Calculated properties

Lu2Si3O9 in P6_3/mcm; PBE; CBM effective mass: 0.51 m_0
SiGeO4 in P6_3mc; PBE; CBM effective mass: 0.47 m_0
WMoTe4 in P-6m2; PBE; CBM effective mass: 0.82 m_0
Pb2Cs2Cl3I3 in P-4m2; r²SCAN+rVV10; CBM effective mass: 0.41 m_0
MgPbSSe in Pmm2; PBEsol; CBM effective mass: 0.43 m_0
Y3TaO7 in C2221, -2% uniaxial strain along [010]; optB88-vdW; CBM effective mass: 1.20 m_0
HgZnS2 in P-4m2; r²SCAN+D4; CBM effective mass: 0.11 m_0
Ca2OF2 in Cmmm, at 4.5 GPa; LDA; CBM effective mass: 0.64 m_0
MoWO4 in P-3m1; PBE+D3(BJ); CBM effective mass: 0.65 m_0
Zn3Pb3S5Se in P3m1, cell parameters taken from Hg3Zn3S5Se; PBEsol; CBM effective mass: 0.50 m_0
SnSi2C3 in I-4m2; PBEsol; CBM effective mass: 0.30 m_0
Os4GeSi3 in R3, under biaxial strain of +3% in the (11-20) plane, other dimensions fixed; PBEsol (remark: doubtful); CBM effective mass: 1.47 m_0
Ca2GeO4 in P21/c; PBE+D3(BJ); CBM effective mass: 0.44 m_0
AlGa5P4As2 in P3m1, ε = +1.6% along [11-20], all other strain components zero; WC (remark: doubtful); CBM effective mass: 0.22 m_0
Zr2SnSiO8 in I-4m2, +1% biaxial strain in the (001) plane; PBE; CBM effective mass: 0.72 m_0
cubic PbCsBr3, uniaxially strained by -1.2% along [110]; rSCAN; CBM effective mass: 0.24 m_0
In3Sc2B3N8 in Pm; LDA; CBM effective mass: 0.27 m_0
NaLiBa2As2 in P-62m, -3% biaxial strain in the (10-10) plane; PBE; CBM effective mass: 0.21 m_0
alpha-cristobalite SiO2 in P4_12_12; r2SCAN; CBM effective mass: 0.54 m_0 [measured: SiO2 (amorphous): electron mass = 0.5 m_e (film, tunnelling effective mass, thermally grown thin oxide, Fowler-Nordheim tunnelling)]
TiGeO4 in Pmmm, uniaxially strained by +2% along [100]; PBE; CBM effective mass: 0.44 m_0
NaHSO4 in P21/c; PBE; CBM effective mass: 0.56 m_0
CdSe2O5 in C2/c; PBE+D3(BJ); CBM effective mass: 0.86 m_0
Sn2GeSiO8 in C2, under biaxial strain of +1.5% in the (100) plane, other dimensions fixed; PBEsol; CBM effective mass: 0.48 m_0
GeSi3O8 in P3, at 1.5 GPa; r2SCAN; CBM effective mass: 0.60 m_0
Ba3SrZr2O8 in Amm2, +1.5% uniaxial strain along [001]; PBEsol (remark: doubtful); CBM effective mass: 0.52 m_0
Sn2LaKO6 in P4/mmm; PBEsol; CBM effective mass: 0.21 m_0
TiNa4SiF12 in R-3m; PBEsol (remark: doubtful); CBM effective mass: 7.47 m_0
CdZnS2 in R3m, -0.8% uniaxial strain along [0001]; PBEsol; CBM effective mass: 0.14 m_0
In2B4N3P3 in Amm2; PBE+D3(BJ) (remark: doubtful); CBM effective mass: 0.49 m_0
ZrGeO4 in P2_1/c; PBE+U; CBM effective mass: 0.52 m_0
Al2Ga2P3As in Pm, ε = +3.6% along [100], all other strain components zero; PBEsol; CBM effective mass: 0.32 m_0
PbMg7Se6Te2 in Amm2, uniaxially strained by -2.4% along [001]; PBEsol (remark: doubtful); CBM effective mass: 0.52 m_0